HSE06 on r²SCAN geometries gives an O atom (bonded to 2 Ga and 1 Zn; 2.94 Å from the defect) at interstitial H (charge +1; as a hydroxyl; nearest metals Ga at 2.3 Å, Ga at 2.6 Å, In at 2.7 Å, Zn at 3.0 Å and Ga at 3.2 Å) in amorphous 1:4:1 indium-gallium-zinc oxide (remark: such values missed their lab check; a learned potential made the glass) a C_Q(¹⁷O) of 6.45 MHz.
HSE06 on r²SCAN geometries predicts that an O atom (bonded to 1 Ga and 2 Zn; 3.77 Å from the defect) at an O vacancy holding one H (charge +1; as H on metal; the missing O was bonded to 1 Ga and 3 Zn; nearest metals Zn at 1.7 Å, Zn at 2.3 Å, Zn at 2.5 Å, Zn at 2.6 Å and Ga at 3.3 Å) in amorphous oxide of Ga and Zn in the atomic ratio 1:2 (remark: such values missed their lab check; a learned potential made the glass; includes a lasting rearrangement of the glass) has a C_Q(¹⁷O) of 4.82 MHz.
r²SCAN gives an O atom (bonded to 4 Zn; 2.81 Å from the defect) at an O vacancy (charge +2; the missing O was bonded to 2 In and 2 Zn; nearest metals Zn at 2.3 Å, Zn at 2.3 Å, In at 2.7 Å, In at 3.0 Å and Zn at 3.0 Å) in amorphous oxide of In and Zn in the atomic ratio 1:2 (remark: such values missed their lab check; a learned potential made the glass) a C_Q(¹⁷O) of 3.06 MHz and an EFG tensor asymmetry of 0.77.
LAK on r²SCAN geometries gives an O atom (bonded to 1 Ga and 2 Zn; to 2 Ga and 2 Zn without the defect; 1.90 Å from the defect) at an O vacancy (charge +2; the missing O was bonded to 2 Ga and 1 Zn; nearest metals Ga at 1.9 Å, Zn at 2.0 Å, Ga at 2.7 Å, Ga at 3.3 Å and Zn at 3.4 Å) in amorphous oxide of Ga and Zn in the atomic ratio 1:1 (remark: such values missed their lab check; a learned potential made the glass) a C_Q(¹⁷O) of 2.63 MHz.